Computed values

At the HSE06 level, La on Hf's site next to Zr on Hf's site in monoclinic HfO2 (space group P21/c) (charge +1, spin 1, about C1 symmetry, nucleus: Zr with 7 O at 2.05 to 2.20 Å, part of the defect, 2.05 Å from the atom with the most spin) (remark: the isotropic part is numerically unsure by about 3 MHz; the isotropic part lacks core polarization) shows a ⁹¹Zr isotropic hyperfine coupling constant of 6.70 MHz.
According to HSE06 on r²SCAN geometries, a Ga atom (bonded to 5 O at 1.84 to 2.06 Å) in In-Ga-Zn oxide (amorphous, 2:3:1 metal atomic ratio) (sample 6, generated by quenching, no defect introduced) (remark: such values missed their lab check; a learned potential made the glass) has a ⁷¹Ga quadrupole coupling C_Q (eQV_zz/h) of -18.3 MHz.
At the LDA level, Be-doped polar orthorhombic HfO₂ (Pca2₁) with Be on 3.12% of cation sites and charge-compensating vacancies on 1.56% of O sites (coherent with the (001) plane of the polar phase at -2% biaxial strain, in its own most stable orientation, one SQS supercell (Hf₃₁BeO₆₃)) (remark: not checked against measurements) shows a smallest of the three pseudocubic lattice parameters of 4.892 Å, a second-longest pseudocubic lattice parameter of 5.078 Å and a maximum pseudocubic lattice parameter of 5.195 Å.
According to PBEsol with a finer k-mesh on r²SCAN+rVV10 geometries, a short-circuited Pt(111)/wurtzite AlN(0001)/Pt(111) capacitor (8 cation planes thick, fcc Pt strained to fit the film, single domain, with 1/3 F added for each outermost cation at its top interface, polarized toward the top interface) (remark: not checked against measurements; an electrode reconstructed; an electrode reconstructed in the reference capacitor; includes any change in the interface's reconstruction) has an energy change from the stoichiometric interface (relative to F2 at 0 K, uncorrected) of -1.76 eV per F added.
According to PBEsol on HSE06 geometries, Y on the Al site adjacent to Ge on the Al site in alpha-Al₂O₃ (charge 0, spin 1/2, about C3 symmetry, nucleus: Y with 6 O at 2.07 to 2.27 Å, part of the defect, 2.98 Å from the atom with the most spin) (remark: this charge is never the stable one) has a local spin population from Voronoi analysis of -0.001 electrons.
According to r²SCAN + transition-state theory, interstitial H in amorphous In-Ga-Zn oxide (In:Ga:Zn = 1:3:2) (remark: a learned potential made the glass; the activation energy is too high, to judge by measurements) has a standard deviation over samples of the activation energy of the defect's diffusivity at charge +1, 100 to 400 °C of 0.16 eV.
At the HSE06 level, a H interstitial in zinc-blende BN (net magnetization 1 μB (q = 0), 0 μB (q = -1), metastable geometry for q = -1) (remark: such values missed their lab check) shows a lattice relaxation energy in charge state 0, starting from the relaxed structure of charge state -1 of 1.13 eV, a Huang–Rhys factor S for relaxation in charge state 0 from the geometry of charge state -1 of 9.2, an effective phonon energy ħΩ in charge state 0, along the 0/-1 configuration coordinate of 118 meV, a lattice relaxation energy in charge state -1, starting from the relaxed structure of charge state 0 of 0.82 eV, a Huang–Rhys factor S for relaxation in charge state -1 from the geometry of charge state 0 of 6.6 and an effective phonon energy ħΩ in charge state -1, along the 0/-1 configuration coordinate of 119 meV.
According to RPBE, Ga at the Cu(111)/TaN(0001) coincidence interface with Ta-terminated WC-type TaN (Γ = 1/0.66 atoms/nm², 4:3 interface supercell, twisted by 30°, TaN lattice strained -0.6% and -0.6%) (remark: the same calculation in r2SCAN missed its lab check; an idealized interface, with no sites tried inside the TaN; the conductor would break within itself first) has a Rice-Wang change in work of separation per solute atom, solute on the Cu fracture surface (negative if embrittling) of -0.14 eV.
At the HSE06 on r²SCAN geometries level, an In atom (bonded to 6 O at 2.08 to 2.44 Å) (the higher in coupling of 2 such) in amorphous indium gallium oxide with an atomic In:Ga ratio of 2:1 (sample 6, generated by quenching, no defect introduced) (remark: such values missed their lab check, which had only other elements; a learned potential made the glass; the sign means little, as η is near 1) shows a C_Q (e²qQ/h) of ¹¹⁵In of 297 MHz.
According to r²SCAN+rVV10//rev-vdW-DF2, the reaction CH3OH* → CH3* + OH* on Ru(10-15) precovered with 2.4 Me-amd per nm² (1.69 nm² cell, Me-amd: N,N'-dimethylacetamidinate) (remark: the same calculation in rev-vdW-DF2 missed its lab check on clean surfaces' barriers; the clean surface was searched harder than the layer; the clean surface's cell may differ in width) has a ΔETS relative to the clean surface (gas-phase reference for both) of 0.51 eV.
At the r²SCAN-D4//ωB97X-D3(BJ) level, gaseous Hf(NHtBu)(OMe)3 (name: (tert-butylamido)trimethoxohafnium) (remark: not checked against measurements; the ion is at best metastable) shows an EA_ad of -0.46 eV and a vertical electron detachment energy of the anion of 0.45 eV.
At the ωB97M-V/C-PCM//B3LYP-D4 level, the H₃O⁺-assisted cleavage of the Si-Si bond in the silicon model cluster SiH(SiH₃)(OH)-SiH₃ by HF in water (1 M pre-complexed etchant, +3 explicit H2O, associative route, alternative to the lowest route found) (remark: this method missed its lab check) shows an effective activation Gibbs energy at 25 °C (maximum rise above the lowest preceding minimum, reactants included) of 135.9 kJ/mol.
At the r²SCAN+rVV10 level, the reaction N-H* + GaMe3 → N-GaMe2* + CH4 (first ligand exchange) on NH₂-terminated α-cristobalite SiO₂(101) (4.9 groups per nm²) (periodic cell with a 1.63 nm² cross section) (remark: the surface is metastable, as it has a lower form) shows a saddle-point distance R(H···C) of the bond formed in the reaction of 1.44 Å, a saddle-point distance R(Ga···N) of the bond formed in the reaction of 2.03 Å, a saddle-point distance R(N···H) of the bond broken in the reaction of 1.33 Å, a saddle-point distance R(Ga···C) of the bond broken in the reaction of 2.25 Å and a lower bound on the imaginary barrier frequency ω‡ of 1377 cm^-1.
At the r²SCAN+rVV10 level, the band of the Si-H stretch of SiH bonded to three Si (2 modes per cell) at the reacting site after the step PH3(g) → PH2* + H* (at two bonded surface atoms (bare Ge and bare Ge)) on H/Si(110) (H-capped everywhere but the reacting site) (lateral cell size 1.3 nm²) (remark: not checked against measurements; the product may have lower forms) shows an IR band intensity per simulation cell (electric field along the surface normal) of 18 km/mol.
According to r2SCAN, an O atom (bonded to 3 Ga; 3.19 Å from the defect) at an O vacancy holding one H (charge -1; as H on metal; the missing O was bonded to 1 In and 2 Ga; nearest metals Ga at 1.8 Å, In at 2.1 Å, Ga at 2.4 Å, In at 3.0 Å and Ga at 3.6 Å) in amorphous indium gallium oxide with an atomic In:Ga ratio of 1:2 (remark: not checked against measurements; a learned potential made the glass; it may ionize in a larger cell; metals trap two of the electrons, and in HSE06 such forms are almost never as stable as charge +1; without the cell's charged background, about 0.2 eV higher per unit of positive charge; with the core hole its sign may differ) has an initial-state contribution to the O 1s binding energy shift from the average over O atoms in the defect-free film of 0.16 eV and an initial-state O 1s core-level shift (CLS) from the same atom's binding energy in the pristine structure of -0.05 eV.
At the DLPNO-CCSD(T)/CBS//B3LYP-D4 plus ωB97M-V/SMD solvation level, the aqueous oxidation of the Si-Si bond of Si(SiH3)(OH)2-SiH3 (a cluster model of silicon) by HOCl (3 further explicit waters, etchant at 1 mol/L, one-step oxidation) (remark: this method missed its lab check; only the oxidant's O transfer was searched, and its Cl transfer may be much faster) shows an effective activation Gibbs energy at 25 °C (maximum rise above the lowest preceding minimum, reactants included) of 84.3 kJ/mol and a lg(k/s⁻¹) per bond from Eyring theory at 25 °C and c(etchant) = 1 mol/L of -2.0.
At the HSE06 level, chlorine interstitial (Cl_i) in a-InGaZnO₄ quenched at a rate of 3 K/ps (remark: a learned potential made the glass; not checked against measurements; a lower hop is often missed; one hop doesn't show how mobile it is) shows a std. dev. over sites of the minimum single-hop Cl migration energy, charge state -1 of 0.49 eV.
According to HSE06 on r²SCAN geometries, an O atom (bonded to 1 In and 3 Zn; 3.51 Å from the defect) at interstitial H (charge -1; as a hydroxyl; nearest metals Zn at 2.4 Å, Zn at 2.5 Å, In at 2.7 Å, In at 2.9 Å and In at 3.0 Å) in In-Ga-Zn oxide (amorphous, 2:1:2 metal atomic ratio) (remark: such values missed their lab check; a learned potential made the glass; it may ionize in a larger cell; metals trap two of the electrons, and in HSE06 such forms are almost never as stable as charge +1; includes a lasting rearrangement of the glass) has an electric quadrupole coupling constant C_Q of the O-17 nucleus of 2.91 MHz.
At the r²SCAN on HSE06 geometries level, Hf on the La site adjacent to F on the O site in hexagonal La₂O₃ (charge -1, spin 1/2, on the O site with 6 La at a mean 2.73 Å, about C1 symmetry, nucleus: O with 4 La at 2.32 to 2.39 Å, 2.37 Å from the atom with the most spin) (remark: the cell is far too small for this state) shows an oxygen-17 quadrupole coupling constant (QCC) of 0.87 MHz and a local spin population from Voronoi analysis of 0.069 electrons.
According to LC-ωPBE-D3(BJ)/SMD//B3LYP-D4, the aqueous oxidation of the Si-Si bond of SiH(OH)-SiH2 in the ring SiH(OH)(SiH2)3 (a cluster model of amorphous silicon) by HO2⁻ (3 further explicit waters, etchant at 1 mol/L, multistep oxidation) (remark: this method missed its lab check; the change with temperature is unreliable) has a lg(k/s⁻¹) per bond from Eyring theory at 80 °C and c(etchant) = 1 mol/L of 5.6.
At the optB88-vdW//rev-vdW-DF2 level, SiH₃Cl adsorbed on Si-terminated NiSi₂(111) precovered with 15.6 Ni per nm² (simulation cell of 1.15 nm² in the surface plane) (remark: the same calculation in rev-vdW-DF2 missed its lab check on clean surfaces; it binds differently on the clean surface) shows a change in adsorption energy relative to the clean surface (positive = weaker binding) of -1.24 eV.
According to r2SCAN, Be-doped AlP (F-43m, 3.8×10²⁰ cm⁻³, 1.56% of Al sites substituted) (periodically repeated neutral dopants, lattice constants fixed at the undoped r2SCAN values, no SOC) (remark: the same calculation in HSE06 missed its lab check) has an optical effective mass of the undoped host at the same hole concentration in the rigid-band approximation of 0.627 mₑ and an unscreened free-carrier plasma energy from rigid emptying of the undoped host's valence bands to the same hole concentration of 0.914 eV.
According to LAK ΔSCF on r²SCAN geometries, an O atom (bonded to 3 Hf at 2.01 to 2.15 Å; 2.7 Å from the defect's centre; 4.3 Å into the monoclinic HfO2(010) from the electrode's outer plane) at N on O's site (2.1 Å into the monoclinic HfO2(010) from the electrode's outer plane) in a stack of (010)-oriented monoclinic HfO₂ between two (001)-oriented TiN electrodes with O added at an areal density of 3.7 nm⁻² (remark: atoms' shifts narrowly missed their lab check; one small model of the interface; the shift's zero is unsure by a few tenths of an eV) has an O 1s core-level shift relative to the mean binding energy 3 to 5.5 Å from the metal in defect-free monoclinic HfO₂(010) of -0.43 eV.
At the PBEsol ΔSCF on r²SCAN+rVV10 geometries level, an N atom (in C2H7NSi; bonded to 2 C and Si) of the adsorbed product of the step N-SiH(NMe2)2* + H → N-SiH(NMe2)* + HNMe2 (earlier: SiH(NMe2)3 binds at N-H and loses NMe2 as HNMe2) on NH₂/NH-terminated β-Si₃N₄(0001) with 6.0 NH₂ nm⁻² and 6.0 NH nm⁻² (adsorbate coverage of 0.67 per nm²) (remark: its lab check passed, but had no case like this; the product may have lower forms) shows an EB(N 1s) (adsorbate-free surface E_vac = 0, calibrated to one experimental line) of 402.88 eV and a N 1s core-level shift with respect to the substrate line of 2.33 eV.